According to PBEsol, the band of the antisymmetric N-C stretch of CH3 bonded to N (3 modes per cell) at the reacting site after the step Ge-O-H* + Hf(NMe2)4 → Ge-O-Hf(NMe2)3* + HNMe2 (earlier: GeCl4 binds at O-H and loses Cl as HCl, then H2O replaces the grafted group's Cl with OH, releasing HCl (three times)) on α-cristobalite SiO2(101) with 4.9 single silanols per nm² (1.6 nm² cell) (remark: such values missed their lab check in r2SCAN+rVV10; the product may have lower forms) has an intensity-weighted centroid of the harmonic frequencies of 1167 cm-1.